First-principles data

## gas-phase dissociative electron attachment e⁻ + V(NtBu)Cl3 → V(NtBu)Cl2 + Cl⁻
B2GP-PLYP-D3(BJ)//ωB97X-D3(BJ) results
remark: not checked against measurements; the double hybrid and the other functionals disagree; spin-contaminated
reaction threshold energy from thermochemistry at 0 K: 1.31 eV

## reaction Ti(CH3CH(CH3)O)* → Ti* + CH3CH(CH3)O* on Si/Ti-terminated C54-TiSi2(131) (axes a < b < c)
optB88-vdW//rev-vdW-DF2 results
remark: the same calculation in rev-vdW-DF2 missed its lab check
activation energy from the adsorbed reactant: 0.67 eV

## CH3CH2O adsorbed on Rh(111) precovered with 1.9 acac per nm², 1.57 nm² cell, acac: acetylacetonate
r2SCAN+rVV10//rev-vdW-DF2 results
remark: the same calculation in rev-vdW-DF2 missed its lab check on clean surfaces; the slab's lower magnetic state isn't used
formation energy taking CH4(g), H2O(g) and H2(g) as reference states: 1.30 eV

## tetragonal intermetallic Ru2Al3 [I4/mmm, No. 139], Pd diffusion via vacancies, substituting for Ru, as a complex with a vacant Ru site
PBEsol on r2SCAN geometries results
remark: the same calculation in r2SCAN missed its lab check; an upper bound
extrinsic diffusion activation energy (fixed vacancy concentration): 3.15 eV